DFT results

Compound  Symmetry  System  measured  Functional  Remark  Result
HfZrTi2Si4  Pm, monoclinic  point defect As(Si) (site 3 of 4), 25% As substitution  -  DFT (r2SCAN)  -  density of states within about 0.4 eV of the Fermi level 0.442 states/eV per atom
Ti2Ni2GeSi  P21/m  -  -  r²SCAN+rVV10  -  density of states within about 0.4 eV of the Fermi level 0.489 states/eV per atom
Ga3NPAs  P3m1  Te substituting for P, 1 in 4  -  DFT-LDA  -  density of states within about 0.4 eV of the Fermi level 0.093 states/eV per atom
ordered Hf0.75Ti0.25N  R-3m, rhombohedral  point defect C(N) (next to 6 Hf), 6.25% C substitution  -  DFT (PBE)  -  density of states within about 0.4 eV of the Fermi level 0.326 states/eV per atom
CrMo  Pm-3m, cubic  -  -  DFT-LDA  doubtful  density of states within about 0.4 eV of the Fermi level 0.708 states/eV per atom
Mo6GaSb  Pm-3  neutral Mo-on-Ga antisite, 32-atom cell  -  DFT (PBE)  -  density of states within about 0.4 eV of the Fermi level 0.647 states/eV per atom
V3Ta2NbC6  P-6, hexagonal  -  -  DFT (PBEsol)  -  density of states within about 0.4 eV of the Fermi level 0.520 states/eV per atom; energy of mixing from VTaC2 and VNbC2 in the P-6 structure 0.353 meV/atom
Al8C3Si3  Cm, monoclinic  -  -  DFT-LDA  -  density of states within about 0.4 eV of the Fermi level 0.182 states/eV per atom
Mo3CrN4  P-6m2, hexagonal  neutral point defect V(Mo) (site 2 of 2), 32-atom supercell  -  r²SCAN+rVV10  doubtful  density of states within about 0.4 eV of the Fermi level 0.498 states/eV per atom
CsCl-type SiCo  -  point defect Ag(Co), 1 in every 16 substituted  -  DFT (PBE)  -  density of states within about 0.4 eV of the Fermi level 0.644 states/eV per atom; spin polarisation near the Fermi level -36.97 %; net spin moment of the cell 8.164 μB; largest spin moment on one atom 0.669 μB
Ti2CN  Pmm2, orthorhombic  point defect O(C), 25% O substitution  -  DFT (PBE)  doubtful  density of states within about 0.4 eV of the Fermi level 0.670 states/eV per atom
Ti3Ta3Al2C4  P3m1, trigonal  -  -  vdW-DF-C09  -  density of states within about 0.4 eV of the Fermi level 0.344 states/eV per atom
TiMoN  P3m1, trigonal  neutral point defect V(Ti), 27-atom supercell  -  DFT (r2SCAN)  -  density of states within about 0.4 eV of the Fermi level 0.497 states/eV per atom
LiAg3  Imm2, orthorhombic  -  -  LAK  -  density of states within about 0.4 eV of the Fermi level 0.284 states/eV per atom
TiV3O8  C2/m, monoclinic  point defect Bi(V) (site 2 of 2), 1 in every 9 substituted  -  DFT (PBE)  -  density of states within about 0.4 eV of the Fermi level 0.371 states/eV per atom; spin polarisation near the Fermi level 90.16 %; net spin moment of the cell 6.994 μB; largest spin moment on one atom 1.043 μB
L11 NiCu  -  neutral point defect V(Ni), 32-atom supercell  -  DFT (PBEsol)  doubtful  density of states within about 0.4 eV of the Fermi level 0.924 states/eV per atom; spin polarisation near the Fermi level -17.99 %; net spin moment of the cell 2.602 μB
rock-salt TiC  Fm-3m  B substituting for C, 1 in 16  -  DFT (PBEsol)  -  density of states within about 0.4 eV of the Fermi level 0.180 states/eV per atom
Si4C3Ge  P-4m2, tetragonal  neutral point defect V(Ge), 32-atom supercell  -  DFT (PBE)  -  density of states within about 0.4 eV of the Fermi level 0.144 states/eV per atom
Zr2TaC3  P-3m1  neutral C vacancy (next to 3 Ta and 3 Zr), 24-atom cell  -  DFT (PBEsol)  -  density of states within about 0.4 eV of the Fermi level 0.262 states/eV per atom
IrRhAs2I2  -  2D sheet  -  DFT (PBE)  -  density of states within about 0.4 eV of the Fermi level 0.595 states/eV per atom
Na4MgAu  I422, tetragonal  neutral point defect V(Au), 24-atom supercell  -  DFT (PBEsol)  -  density of states within about 0.4 eV of the Fermi level 0.411 states/eV per atom
Ag2Al5  R-3m, rhombohedral  -  -  DFT (PBEsol)  doubtful  density of states within about 0.4 eV of the Fermi level 0.361 states/eV per atom
alpha-SnO  P4/nmm  Sb substituting for Sn, 25% Sb  -  PBE+D3(BJ)  -  density of states within about 0.4 eV of the Fermi level 0.204 states/eV per atom
titanium nitride (TiN)  Immm, orthorhombic  -  TiN (Fm-3m): plasma energy 7 eV  DFT (PBEsol)  -  density of states within about 0.4 eV of the Fermi level 0.407 states/eV per atom; Drude plasma energy (mean over directions) 7.910 eV; resistivity times mean free path, ρλ (mean over directions) 5.923 10⁻¹⁶ Ω m²
TaSnSe4  P-3m1, trigonal  -  -  optB88-vdW  -  density of states within about 0.4 eV of the Fermi level 0.326 states/eV per atom
TiHfCN  P4/mmm, tetragonal  biaxially strained by -1% in the ordered crystal's own (001) plane  -  DFT (PBEsol)  -  density of states within about 0.4 eV of the Fermi level 0.269 states/eV per atom
RuIr  P-6m2  neutral Ru-on-Ir antisite, 36-atom cell  -  DFT (PBEsol)  -  density of states within about 0.4 eV of the Fermi level 0.933 states/eV per atom
TiNbGe2Si2  C2, monoclinic  point defect W(Nb), 25% W substitution  -  PW91  -  density of states within about 0.4 eV of the Fermi level 0.344 states/eV per atom
PbCdTe2  R-3m, rhombohedral  -  -  DFT (PBEsol)  -  density of states within about 0.4 eV of the Fermi level 0.168 states/eV per atom
Zr3WTiC5  R3m, rhombohedral  point defect Hf(Zr) (site 3 of 3), 16.7% Hf substitution  -  r²SCAN+SOC  -  density of states within about 0.4 eV of the Fermi level 0.220 states/eV per atom
NbSiC2  P63mc  neutral C-on-Si antisite, 32-atom cell  -  DFT-LDA  -  density of states within about 0.4 eV of the Fermi level 0.345 states/eV per atom
NaCl-type indium monotelluride  -  point defect Cl(Te), 1 in every 16 substituted  -  DFT (PBE)  -  density of states within about 0.4 eV of the Fermi level 0.475 states/eV per atom